1. LiYSb2 (space group P4/nmm, No. 129), element: Sb: DFT (r2SCAN) mean Sb 3d5/2 core-level shift due to screening 0.19 eV